r2SCAN run on LiF [Fm-3m], in tension along [111], other stresses relaxed (remark: not checked against measurements; in r2SCAN an instability sets in before the peak) finished: engineering strain at the peak of the tensile stress–strain curve = 47.5 %
optB88-vdW on rev-vdW-DF2 geometries run on unmodified rhodium (111), ordered monolayer of the phosphonic acid C2H7O3P (R-PO(OH)2 → RPO3H* + ½ H2, R = ethyl), Γ = 3.22 molecules nm⁻², 1/cell (remark: not checked against measurements) finished: ΔE_rxn per molecule (vs uncoated surface + gas, negative if favourable) = -1.77 eV
RPBE run on AlIr [#221], O at a vacancy of Ir near Ir on Al's site (remark: not checked against measurements; may not be converged with the cell's size) finished: formation energy relative to that of interstitial O next to a vacancy of Al = -0.58 eV
HSE06 at r²SCAN's lattice run on ordered Hf0.5Zr0.5O2 [#7], (C_O–Sc_Hf) defect complex, polar orthorhombic phase, Hf and Zr in alternate (001) planes, charge -1, at a 3-fold site of O, C1 symmetry, local vibrational mode: the only one, mainly a stretch of O-C (remark: its lab check passed, but had no case like this; may lie within the host's longitudinal optical band) finished: harmonic wavenumber = 879 cm-1
ωB97M-V/SMD//B3LYP-D4 with no outer waters run on [Ce(C2H3O2)2(OH)(H2O)3](aq), distorted dodecahedral, doublet, ligand bound by 4 carboxyl O; ligand, in any protonation state: acetate finished: minimum WBI of the Ce–O bonds to the ligand's carboxyl donor atoms = 0.27, highest WBI among the bonds from Ce to the ligand's carboxyl O atoms = 0.32, bond order between cerium and coordinated OH⁻ from Wiberg analysis = 0.80, WBI_min(Ce–OH2) = 0.26, max. WBI(Ce–OH2) = 0.27
r²SCAN+rVV10 run on freestanding (001)-oriented antipolar Pbca ZrO2 thin film with a thickness of 6 cation layers, (hkl) on the 10.1 × 5.3 × 5.1 Å cell, no adsorbates, 1 Al replacing Zr plus 1 H interstitial per 53 Å² in-plane cell, dopants in the outermost cation plane (remark: not checked against measurements; the k-mesh can miss a band edge) finished: ionization potential (IP) at the face nearest the dopants = 6.92 eV, ionisation potential of the surface furthest from the dopants = 6.91 eV, EA (surface nearest the dopants) = 3.11 eV, χ (surface far from the dopants) = 3.11 eV, calculated band gap E_g (counting any surface states) = 3.8 eV
harmonic transition-state theory on rev-vdW-DF2 run on reaction SiCl* + H* → HCl* + Si* on Si-terminated tetragonal MoSi2(112) precovered with 14.5 O per nm², simulation cell of 1.24 nm² in the surface plane (remark: this method missed its lab check on clean surfaces' barriers; the surface itself rearranges; the layer rearranges into a higher form than its reference, and a lower one may exist; the layer has a lower arrangement that the search missed; the barrier may be too high, as the path starts above the reactants' lowest state; may include a further rebuilding of the surface) finished: lg(k_rev/s⁻¹) at 300 °C, site-normalised, unit coverages = -4.9
r²SCAN ΔSCF run on a-GaZnO (Ga:Zn = 5:1), Ga atom (neighbours O at 1.90, 1.92, 2.00 and 2.00 Å; H at 1.61 Å; nearest metal Ga at 2.93 Å; 1.61 Å from the defect) at an O vacancy with one H 2.1 Å away (charge -1; as H on metal; the missing O was bonded to 3 Ga; the metals nearest to the vacant site are Ga at 1.5 Å, Ga at 1.6 Å, Ga at 2.1 Å, Ga at 3.2 Å and Zn at 3.3 Å) (remark: not checked against measurements; a learned potential made the glass; metals trap two of the electrons; without the cell's charged background, about 0.2 eV higher per unit of positive charge) finished: Ga 2p core-level shift (CLS) from the mean Ga binding energy in the pristine film = -0.21 eV
LC-ωPBE run on Si dangling bond bonded to two Si atoms and one Ge atom near the SiO2/strained Si0.75Ge0.25(110) interface, Si0.75Ge0.25 at the in-plane lattice constant of Si, 0.8 Å into the Si0.75Ge0.25 from interface 2, total charge 0, reaction: Si• + HF → Si-F + H (remark: one path at one site in one model; the released atom ends up bonded, not free; not checked against measurements) finished: E_IS − E(DB⁰) − E(HF, gas) = 0.13 eV, transition-state energy relative to the isolated neutral dangling bond and gas-phase HF = 1.76 eV, formation energy of the final state from the neutral dangling bond and gas-phase HF = 0.28 eV
LAK on r²SCAN geometries run on amorphous InGaZnO_x (In/Ga/Zn molar ratio 3/2/1), In atom (neighbours O at 2.05, 2.22, 2.29, 2.36, 2.42 and 2.51 Å; nearest metal Zn at 3.04 Å; 2.57 Å from the defect) with the most spin in its sphere at an O vacancy holding one H (charge 0; as H on metal; the missing O was bonded to 4 In; nearest metals In at 2.1 Å, In at 2.1 Å, In at 2.1 Å, In at 2.6 Å and In at 2.9 Å) (remark: a learned potential made the glass; it may ionize in a larger cell; this form is never the stable one in HSE06) finished: spin-up minus spin-down s-electron count in the atomic PAW sphere = 0.095 electrons, spin-up minus spin-down p occupancy of the atom's PAW sphere = 0.060 electrons, d spin density integrated over the atom's PAW sphere = 0.006 electrons
HISS run on MgO [Fm-3m], Au on Mg's site, net spin 1 μB at charge +2 and 2 μB at charge +1 (remark: the spin is unsure; a lower electronic state was found; such values missed their lab check) finished: relaxation energy in charge state +2, from the equilibrium geometry of charge state +1 = 1.58 eV, Huang–Rhys factor for lattice relaxation after the charge-state change +1 → +2, evaluated in charge state +2 = 22, ħω_eff, charge state q = +2, along the +2/+1 configuration coordinate = 68 meV, relaxation energy in charge state +1, from the equilibrium geometry of charge state +2 = 1.75 eV, Huang–Rhys factor for lattice relaxation after the charge-state change +2 → +1, evaluated in charge state +1 = 25, ħω_eff, charge state q = +1, along the +2/+1 configuration coordinate = 64 meV
RPBE run on adsorbed Ta monomer at a type-B step (triangular microfacet) on Co(0001) (remark: the same calculation in r2SCAN+rVV10 missed its lab check on metal adatoms) finished: E_ads(step foot) relative to the gas-phase atom (negative = exothermic) = -6.728 eV